Computed values

| Compound | Space group | Case | Functional | Result |
|---|---|---|---|---|
| Mn₂NiO₈ | P3̄, No. 147 | two-dimensional structure, 2-layer | DFT-LDA | net magnetization 0.18 μB per atom |
| Gd2S3 | Pnma | - | TM | largest on-site spin moment 6.754 μB |